Calculated properties

r2SCAN+rVV10 run on slab model of the orthorhombic Pca21 Hf0.5Zr0.5O2 (111) surface (free-standing, 3 cation layers), P ∥ c, alt. Hf/Zr planes, F⁻ ads. on (+) face, O swapped for F on (−) face, 1 each per 45 Å² (remark: not checked against measurements) finished: average Bader charge per cation in cation layer 1 from the P+ surface = 2.66 e, average Bader charge per cation in cation layer 2 from the P+ surface = 2.67 e, average Bader charge per cation in cation layer 3 from the P+ surface = 2.66 e